Simulation summary

Compound	Symmetry	System	Functional	Remark	¹¹B isotropic HFCC [MHz]	b(¹¹B) (A∥ = a + 2b) [MHz]	C<sub>Q</sub>(¹¹B) [MHz]	Voronoi spin population of the atom [electrons]
BN	F-43m	complex of a magnesium substitutional on boron and the boron vacancy, charge -1, spin 1/2, about C1 symmetry, nucleus: B with 4 N at 1.51 to 1.58 Å, 1.51 Å from the atom with the most spin	DD-PBE0 on HSE06 geometries	the ground state is unsure	-17.7	2.61	-0.50	-0.006